Q: What does hybrid DFT (HSE06) give for interstitial H (charge 0; as H on metal; nearest metals Ga at 1.8 Å, Ga at 2.5 Å, Ga at 2.5 Å, Ga at 2.8 Å and Ga at 3.0 Å) in amorphous Ga2O3 (remark: not checked against measurements; a learned potential made the glass)?
A: The energy relative to the mean of the two neighbouring charge states (positive if this form is never stable, counting only the hydride at -1) is 2.15 eV.

Q: What does hybrid DFT (HSE06) give for an O vacancy holding one H (charge 0; as H on metal; the missing O was bonded to 1 In and 2 Ga; nearest metals Ga at 1.7 Å, In at 2.1 Å, Ga at 2.4 Å, In at 3.0 Å and Ga at 3.6 Å) in amorphous In-Ga oxide (In:Ga = 1:2) (remark: not checked against measurements; a learned potential made the glass; it may ionize in a larger cell)?
A: The energy relative to the mean of the two neighbouring charge states (positive if this form is never stable) is 0.82 eV.

Q: What does hybrid DFT (HSE06) give for an O vacancy holding one H (charge 0; as H on metal; the missing O was bonded to 1 Ga and 2 Zn; nearest metals Ga at 1.9 Å, Zn at 2.0 Å, Zn at 2.3 Å, In at 2.8 Å and Zn at 3.5 Å) in amorphous oxide with a metal composition of In:Ga:Zn = 1:1:4 (remark: not checked against measurements; a learned potential made the glass; it may ionize in a larger cell)?
A: The energy relative to the mean of the two neighbouring charge states (positive if this form is never stable) is 1.06 eV.

Task: estimate the hybrid DFT (HSE06) result for an O vacancy holding one H (charge 0; as H on metal; the missing O was bonded to 1 In, 2 Ga and 1 Zn; nearest metals Ga at 1.8 Å, In at 1.9 Å, Zn at 2.6 Å, Ga at 2.6 Å and In at 3.6 Å) in amorphous oxide with a metal composition of In:Ga:Zn = 1:2:1 (remark: not checked against measurements; a learned potential made the glass).
Answer: energy relative to the mean of the two neighbouring charge states (positive if this form is never stable) 1.42 eV